InGaZnO4 quenched into the amorphous state at 270 K ps⁻¹, O atom (bonded to 2 In and 1 Ga at 1.80 to 2.17 Å), quenched sample no. 2, free of defects by LAK on r2SCAN geometries (remark: such values missed their lab check; a learned potential made the glass) -> oxygen-17 quadrupolar coupling C_Q 4.34 MHz